Crystal; Symmetry; Functional; Computed onset above band gap [eV]; Onset of direct absorption at 10 per μm [eV]; Direct absorption at 589 nm [per μm]; Efficiency of an ideal solar cell 0.5 μm thick by direct absorption [%]
orthorhombic K2SrOsO5; Immm; r²SCAN shifted to the HSE06 gap; 0.32; 2.31; 0.00; 16.5
monoclinic Tl2MnZr2S6; C2/m; r²SCAN+rVV10 shifted to the HSE06 gap; 0.25; 2.31; 5.3; 20.4
orthorhombic BiCu3S3; P2_12_12_1; r²SCAN shifted to the HSE06 gap with spin–orbit coupling; 0.22; 1.99; 13; 26.3
HgPuCl6; C2/m; r²SCAN+rVV10 shifted to the HSE06 gap; 0.06; 3.16; 0.00; 16.1
monoclinic Li2PbRuF8; C2/m; r²SCAN shifted to the HSE06 gap; 0.12; 6.19; 0.00; 1.9
orthorhombic Ca11AlSb9; Iba2; r²SCAN+rVV10 shifted to the HSE06 gap; 0.20; 1.91; 21; 26.5
orthorhombic Ag2ScAsSe4; Imma; r²SCAN shifted to the HSE06 gap; 0.89; 1.67; 42; 3.7
monoclinic LiCeBrCl4; C2/m; r²SCAN+rVV10 shifted to the HSE06 gap; 0.03; 1.86; 14; 29.6
K4TcO4; C2/m; r²SCAN shifted to the HSE06 gap; 0.39; 4.67; 0.0095; 6.0
Ba3V2S8; R-3m; r²SCAN+rVV10 shifted to the HSE06 gap; 0.25; 2.43; 0.00; 13.1
Sr2AsH; P21/c; r²SCAN+rVV10 shifted to the HSE06 gap; 0.21; 2.70; 0.00; 13.6
trigonal KW3Cl9; P-31m; r²SCAN+U shifted to the HSE06 gap; 0.21; 2.29; 3.5; 25.9